Simulation summary

crystal, symmetry, method, remark, result
CsRb2PuCl8, P2/m, r2SCAN+rVV10 shifted to the HSE06 gap, -, calculated absorption threshold measured from the band-gap energy 0.03 eV; photon energy hν at the 10 per micron onset of direct absorption 3.03 eV; α at 589 nm (direct transitions only) 0.00 per μm; ideal PCE at 0.5 μm absorber thickness (direct transitions only) 5.1 %
Ag2HgGeTe2S2, C2, r2SCAN+rVV10 shifted to the HSE06 gap, -, calculated absorption threshold measured from the band-gap energy 0.03 eV; photon energy hν at the 10 per micron onset of direct absorption 1.79 eV; α at 589 nm (direct transitions only) 13 per μm; ideal PCE at 0.5 μm absorber thickness (direct transitions only) 26.9 %
palladium neptunium bromide PdNpBr6, C2/m, r2SCAN+rVV10 shifted to the HSE06 gap, -, calculated absorption threshold measured from the band-gap energy 0.22 eV; photon energy hν at the 10 per micron onset of direct absorption 2.63 eV; α at 589 nm (direct transitions only) 0.00 per μm; ideal PCE at 0.5 μm absorber thickness (direct transitions only) 14.0 %
potassium manganese titanium chloride KMnTiCl6, C2/c, r2SCAN+U+rVV10 shifted to the HSE06 gap, -, calculated absorption threshold measured from the band-gap energy 0.26 eV; photon energy hν at the 10 per micron onset of direct absorption 4.79 eV; α at 589 nm (direct transitions only) 0.00 per μm; ideal PCE at 0.5 μm absorber thickness (direct transitions only) 2.6 %
CoP3O9, P-1, r2SCAN+U shifted to the HSE06 gap, -, calculated absorption threshold measured from the band-gap energy 0.02 eV; photon energy hν at the 10 per micron onset of direct absorption 2.79 eV; α at 589 nm (direct transitions only) 0.00 per μm; ideal PCE at 0.5 μm absorber thickness (direct transitions only) 8.2 %
cesium promethium protactinium selenide Cs2Pm2PaSe6, C2/m, r2SCAN+rVV10 shifted to the HSE06 gap, 4f levels left out, calculated absorption threshold measured from the band-gap energy 0.06 eV; photon energy hν at the 10 per micron onset of direct absorption 4.26 eV; α at 589 nm (direct transitions only) 1.4 per μm; ideal PCE at 0.5 μm absorber thickness (direct transitions only) 15.4 %
europium magnesium hydride EuMgH4, Cmc21, r2SCAN shifted to the HSE06 gap, -, calculated absorption threshold measured from the band-gap energy 0.44 eV; photon energy hν at the 10 per micron onset of direct absorption 2.12 eV; α at 589 nm (direct transitions only) 8.7 per μm; ideal PCE at 0.5 μm absorber thickness (direct transitions only) 16.7 %
potassium beryllium protactinium sulfide KBePaS4, P21/m, r2SCAN shifted to the HSE06 gap, -, calculated absorption threshold measured from the band-gap energy 0.02 eV; photon energy hν at the 10 per micron onset of direct absorption 2.44 eV; α at 589 nm (direct transitions only) 6.6 per μm; ideal PCE at 0.5 μm absorber thickness (direct transitions only) 24.1 %
calcium lanthanum selenide CaLa2Se4, I-42d, r2SCAN+rVV10 shifted to the HSE06 gap, -, calculated absorption threshold measured from the band-gap energy 0.23 eV; photon energy hν at the 10 per micron onset of direct absorption 3.14 eV; α at 589 nm (direct transitions only) 0.00 per μm; ideal PCE at 0.5 μm absorber thickness (direct transitions only) 7.0 %
cesium iron palladium chloride CsFe2PdCl8, C2/m, r2SCAN+U+rVV10 shifted to the HSE06 gap, -, calculated absorption threshold measured from the band-gap energy 0.05 eV; photon energy hν at the 10 per micron onset of direct absorption 1.70 eV; ideal PCE at 0.5 μm absorber thickness (direct transitions only) 28.0 %
YScSe3, Pnma, r2SCAN shifted to the HSE06 gap, -, calculated absorption threshold measured from the band-gap energy 0.36 eV; photon energy hν at the 10 per micron onset of direct absorption 2.77 eV; α at 589 nm (direct transitions only) 0.00 per μm; ideal PCE at 0.5 μm absorber thickness (direct transitions only) 10.9 %
BaLaCuTe3, Pnma, r2SCAN+rVV10 shifted to the HSE06 gap, -, calculated absorption threshold measured from the band-gap energy 0.54 eV; photon energy hν at the 10 per micron onset of direct absorption 2.90 eV; α at 589 nm (direct transitions only) 2.6 per μm; ideal PCE at 0.5 μm absorber thickness (direct transitions only) 16.4 %